compound & system & method & VBM depth below vacuum [eV] \\
\hline
monoclinic calcium gallate & (100) facet, O-terminated, with Ca beneath, from the bulk band edges & r2SCAN meta-GGA & 6.97 \\